DFT results

When the Rh$_{2}$YZn$_{4}$ (100) surface (P4$_{2}$/mnm) (7.4 Å thick film) is calculated with DFT (r2SCAN), the work function is 3.99 eV.

When the Fe$_{8}$Ga (110) surface (I4/mmm) (17.9 Å thick film) is calculated with DFT (PBEsol), the work function is 5.07 eV.

We ran DFT (r2SCAN) on the Al$_{6}$Co$_{2}$Ni$_{3}$Ru (100) surface (P2/m) (18.1 Å thick film) (remark: doubtful) and found that its work function is 4.80 eV.

We ran DFT (r2SCAN) on the CoCu$_{8}$ (001) surface (I4/mmm) (3.6 Å thick film) (remark: doubtful: the k-mesh, or the interpolation on it, may be too coarse) and found that its work function is 4.61 eV.